DFT results

TASK gives In2BAlAs4 (R3m) a density of states within about 0.2 eV of the Fermi level of 0.031 states/eV per atom.
DFT-LDA gives Y2ScInN4 (Pmmm) a hole mass (harmonic mean over directions) of 0.404 m_e.